DFT results

Mn_5 on clean β-Mo2N(001) was studied in DFT (PBEsol) (remark: the same calculation in r2SCAN+rVV10 missed its lab check; reactions weren't searched for, so a lower one may exist), where its energy of a form that breaks surface bonds, relative to the lowest intact form equals -0.39 eV. Within LAK ΔSCF on r2SCAN geometries, an O atom (neighbours In at 2.10 Å (which has 6 O), In at 2.16 Å (5 O), In at 2.17 Å (6 O); 3.9 Å from the defect) at an O vacancy holding one H (charge -1; as H on metal; the missing O was bonded to 1 In and 3 Zn; nearest metals Zn at 1.9 Å, Zn at 2.1 Å, In at 2.3 Å, Zn at 2.4 Å and Zn at 2.8 Å) in amorphous In-Zn oxide (In:Zn = 1:2) (remark: not checked against measurements; a learned potential made the glass; it may ionize in a larger cell; metals trap two of the electrons, and in HSE06 such forms are almost never as stable as charge +1; without the cell's charged background, about 0.2 eV higher per unit of positive charge) is found to have a core-level O 1s binding-energy shift (relative to its element's mean in the defect-free film) of -0.53 eV.